DFT results

At the r2SCAN+D3(BJ) level, monoclinic NbOFBr₂ (space group C2) (remark: without LO-TO splitting) shows a maximum zone-center phonon frequency (no LO-TO splitting) of 676 cm^-1.